Calculated properties

Sn substituted at the Ni position in non-crystalline Ni50Ta50, sample mean, one value per site / PBEsol on r2SCAN geometries (remark: not checked against measurements; a learned potential made the glass; only 1 site gave a value; sites were chosen for an easy hop of the host's atom) / barrier to jump into a neighbouring Ni vacancy 2.97 eV